Simulation summary

Cr2O6U (P-31m, no. 162) was studied in DFT-r2SCAN, where its gain of a spin spiral over the lowest collinear order equals 0.0 meV per magnetic atom, its twist of the spin spiral equals 0 ° per nm and its angle from collinear of the spiral's nearest spins that turn equals 0.00 °.
Al3Fe4Mn (I4/mmm, no. 139) was studied in DFT-r2SCAN, where its gain of a spin spiral over the lowest collinear order equals 0.0 meV per magnetic atom, its twist of the spin spiral equals 0 ° per nm, its angle from collinear of the spiral's nearest spins that turn equals 0.00 ° and its share of a twist's cost that competing couplings take away equals 55 %.
Within r2SCAN+U, MnO2Zn (Pna21, no. 33) is found to have a gain of a spin spiral over the lowest collinear order of 0.0 meV per magnetic atom, a share of a twist's cost that competing couplings take away of 15 %, an angle from collinear of the spiral's nearest spins that turn of 0.00 ° and a twist of the spin spiral of 0 ° per nm.
Within r2SCAN+U, T′-phase lanthanum cuprate is found to have a gain of a spin spiral over the lowest collinear order of 0.0 meV per magnetic atom, a share of a twist's cost that competing couplings take away of 100 %, an angle from collinear of the spiral's nearest spins that turn of 0.00 ° and a twist of the spin spiral of 0 ° per nm.
Within r2SCAN+U, WO2 (tungsten dioxide) (Pbcn, no. 60) is found to have a gain of a spin spiral over the lowest collinear order of 0.0 meV per magnetic atom, a twist of the spin spiral of 0 ° per nm, an angle from collinear of the spiral's nearest spins that turn of 0.00 ° and a share of a twist's cost that competing couplings take away of 20 %.
Within r2SCAN+U, Ca2FeMgO12Si4 (C2, no. 5) is found to have a gain of a spin spiral over the lowest collinear order of 0.0 meV per magnetic atom, an angle from collinear of the spiral's nearest spins that turn of 0.00 ° and a twist of the spin spiral of 0 ° per nm.
Gd2Mo3O12 (Pba2) was studied in DFT-r2SCAN, where its gain of a spin spiral over the lowest collinear order equals 0.0 meV per magnetic atom, its angle from collinear of the spiral's nearest spins that turn equals 0.00 ° and its twist of the spin spiral equals 0 ° per nm.
Within DFT-r2SCAN, FeNi4GeTe2 (R3m) is found to have a gain of a spin spiral over the lowest collinear order of 0.0 meV per magnetic atom, a twist of the spin spiral of 0 ° per nm and an angle from collinear of the spiral's nearest spins that turn of 0.00 °.